Computed values

Task: estimate the r2SCAN meta-GGA result for RuV (Pm-3m) (with the lattice vectors of VFe).
Answer: density of states within about 0.2 eV of the Fermi level 1.413 states/eV per atom and mean Fermi velocity 3.315 10⁵ m/s

Q: What does DFT (PBE) give for WTi3Si4 (Pmm2) (+1% biaxial strain in the (001) plane, other dimensions held)?
A: The mean distance to the nearest neighbour is 2.645 Å, the shortest distance from Ti to its first shell of neighbours is 2.636 Å and the longest distance from Ti to its first shell of neighbours is 3.041 Å.

Task: estimate the DFT-LDA result for manganese phosphorus trisulfide (C2/m) (remark: doubtful: it includes the strain energy of another functional's geometry).
Answer: formation energy -0.38 eV per atom

Q: What does GW (G0W0@PBEsol) give for BaSrHf2O6 (R3m)?
A: The calculated smallest direct gap is 5.311 eV.

Task: estimate the WC result for PtV (P4/mmm) (on the lattice of PtMn).
Answer: density of states within about 0.4 eV of the Fermi level 0.967 states/eV per atom

Task: estimate the MACE-MPA-0 (machine-learned potential) result for Al4PtCoCu2 (Cmmm) ((100) plane strained biaxially by +1%) (remark: doubtful: it relaxed to a cell whose proportions differ from the given one's by over 8%).
Answer: volume 13.1 Å³ per atom

Task: estimate the DFT (PBEsol) result for MoAg (Cmmm) (+0.8% biaxial strain in the (001) plane).
Answer: calculated band gap 0.00 eV

As measured, NaNO3 (R-3c) has a density of 2.29 g/cm³ (nitratite) and a = 5.072 Å (nitratine).
Q: What does DFT (PBEsol) give for calcite-type sodium nitrate?
A: The density is 2.274 g/cm³, the mean distance to the nearest neighbour is 1.488 Å, the lattice constant a is 5.114 Å, the lattice constant c is 16.44 Å and the mean distance from the Na site to its 6 nearest neighbours is 2.395 Å.